Simulation summary

Task: estimate the DFT-PBE result for TlBiO2 (#15).
Answer: calculated density 7.51 g/cc, decomposition energy (negative if stable) -2 meV per atom and cohesion energy 3.65 eV/atom

Task: estimate the r2SCAN+U result for Ba2La2Mn4O11 (#139).
Answer: calculated density 6.38 g/cc and decomposition energy (negative if stable) 12 meV per atom

Q: What does DFT-r2SCAN give for iridium trisilicide (#186)?
A: The magnetic moment per atom is 0.0 μ_B/atom.

Q: What does DFT-PBE give for TaB3 (R-3m)?
A: The formation enthalpy is -0.5 eV/atom.

Q: What does DFT-HSE06 give for NbOF3 (Cmcm)?
A: The calculated lowest direct bandgap is 4.04 eV.

Task: estimate the r2SCAN+rVV10 result for Cu3BrCl2 (#139).
Answer: magnetic moment per atom 0.0 μ_B/atom

Q: What does vdW-DF2 give for (C2H8N)2(Br2)Br2 (#12)?
A: The formation enthalpy is -0.2 eV/atom.

Task: estimate the DFT-r2SCAN result for Ti5WSi4 (#128) (non-spin-polarized).
Answer: shear elastic modulus 117 GPa and E 286 GPa

Task: estimate the DFT-r2SCAN result for Rb2MnCl4 (I4/mmm).
Answer: magnetic polarization (J = μ_0M) from r2SCAN 0.00 T

Q: What does DFT-r2SCAN give for Na2RuO4 (P-62m)?
A: The calculated lowest direct bandgap is 1.33 eV.

Task: estimate the RPBE against the same mixture result for NaFePd2O6 (#12) (compare: mixture).
Answer: RPBE reaction energy for formation from the competing phases 18 meV per atom

Task: estimate the DFT-HSE06 result for Na3Mg2SbO6 (#12).
Answer: calculated lowest direct bandgap 5.29 eV